Simulation summary

| crystal | case | method | remark | result |
|---|---|---|---|---|
| t-HfO2 (100) slab in vacuum (P42/nmc, 8 cation layers) | orientation given for a 3.6 × 3.6 × 5.2 Å bulk cell, each surface carrying 3 adsorbed H2O per 37 Å² | r2SCAN+rVV10 | the same calculation in HSE06 missed its lab check; it may have no barrier to the lower form; some molecules are loosely bound and turn easily; sensitive to the arrangement of H; only metastable; the k-mesh can miss a band edge | ionization energy from the bulk VBM averaged over both surfaces 6.55 eV |
| slab model of the monoclinic ZrO2 (010) surface (P21/c, free-standing, 6 cation layers) | HF adsorbed on both faces, 1 per 27 Å² on each | one-shot HSE06 on r2SCAN+rVV10 orbitals and geometries | not checked against measurements; sensitive to the arrangement of H; the k-mesh can miss a band edge | average ionization potential of the two surfaces 8.63 eV; depth of the conduction band minimum below the vacuum level, averaged over both faces 3.08 eV; theoretical electronic band gap (counting any surface states) 5.55 eV |
| t-Hf0.5Zr0.5O2 (001) slab in vacuum (P42/nmc, 2 cation layers) | uncapped and unpassivated, fixed symmetry, Hf and Zr on alternating atomic planes, hkl referred to a 3.6 × 3.6 × 5.2 Å cell | HSE06 on r2SCAN+rVV10 geometries | this method missed its lab check; keeps its phase only while its symmetry is held; the k-mesh can miss a band edge | ionization energy from the bulk VBM averaged over both surfaces 8.20 eV |
| free-standing θ-Al2O3(100) slab (C2/m) with 6 cation layers | hkl for a 11.8 × 2.9 × 5.6 Å cell, ε_biax = -2%, bare | one-shot HSE06 on r2SCAN+rVV10 orbitals and geometries | this method missed its lab check; the k-mesh can miss a band edge | ionization energy from the bulk VBM averaged over both surfaces 7.98 eV |
| isolated AlN(0001) slab of 3 cation planes built from the P6_3mc wurtzite phase | (2×2) surface cell, OH⁻ on the positive face and H⁺ on the negative face, 3 of each added per 33 Å² | r2SCAN+rVV10 | not checked against measurements; sensitive to the arrangement of H; the k-mesh can miss a band edge | ionization energy (IE) of the surface toward which the polarization points 5.14 eV; ionisation energy at the polarisation's negative face 4.30 eV; EA (positive polar face) 1.83 eV; EA of the negatively polarized surface 0.99 eV; theoretical electronic band gap (counting any surface states) 3.30 eV |
| Pca2_1 Hf0.5Zr0.5O2 (100) slab in vacuum (6 cation layers) | polar axis c, Hf and Zr in alternate planes, 1×2 cell, bare, doped with 1 Ge for Hf per 51 Å² cell, dopants in the outermost cation layer at the face with the lower vacuum level before doping | one-shot HSE06 on r2SCAN+rVV10 orbitals and geometries | not checked against measurements; the doped film is only metastable; the k-mesh can miss a band edge | ionisation energy (face with the higher vacuum level before doping) 8.36 eV; ionisation energy (face with the lower vacuum level before doping) 8.09 eV; electron affinity (face with the higher vacuum level before doping) 2.99 eV; electron affinity (face with the lower vacuum level before doping) 2.73 eV; theoretical electronic band gap (counting any surface states) 5.36 eV |
| free-standing (110) film of 3 cation layers cut from zinc blende (F-43m) ZnO | Miller indices referred to a 4.5 × 4.5 × 4.5 Å cell, clean surface | r2SCAN+rVV10 | the same calculation in HSE06 missed its lab check; the k-mesh can miss a band edge | ionization energy from the bulk VBM averaged over both surfaces 5.97 eV |
| 4-cation-layer rutile (P42/mnm) GeO2(110) slab in vacuum | 2×1 supercell, 2 × (NH substituted for O) per 36 Å² cell on each surface | r2SCAN+rVV10 | not checked against measurements; sensitive to the arrangement of H; the k-mesh can miss a band edge | average ionization potential of the two surfaces 5.86 eV; depth of the conduction band minimum below the vacuum level, averaged over both faces 3.65 eV; theoretical electronic band gap (counting any surface states) 2.21 eV |
| Pca2_1 Hf0.5Zr0.5O2 (100) slab in vacuum (6 cation layers) | polar axis c, Hf and Zr in alternate planes, 1×2 cell, bare, doped with 1 Ti for Hf per 51 Å² cell, dopants in the outermost cation layer at the face with the lower vacuum level before doping | one-shot HSE06 on r2SCAN+rVV10 orbitals and geometries | not checked against measurements; the k-mesh can miss a band edge | ionisation energy (face with the higher vacuum level before doping) 8.36 eV; ionisation energy (face with the lower vacuum level before doping) 9.01 eV; electron affinity (face with the higher vacuum level before doping) 2.97 eV; electron affinity (face with the lower vacuum level before doping) 3.62 eV; theoretical electronic band gap (counting any surface states) 5.38 eV |
| freestanding anatase-phase (I41/amd) TiO2 nanosheet with (100) faces and 6 cation layers | bare surfaces | one-shot HSE06 on r2SCAN+rVV10 orbitals and geometries | not checked against measurements; the k-mesh can miss a band edge | average ionization potential of the two surfaces 8.11 eV |
| free-standing (01-11) film of 6 cation layers cut from hexagonal (P-3m1) La2O3 | hkl for a 3.9 × 3.9 × 6.1 Å cell, ε_biax = -2%, bare | r2SCAN+rVV10 | the same calculation in HSE06 missed its lab check; the k-mesh can miss a band edge | ionization energy from the bulk VBM averaged over both surfaces 5.39 eV |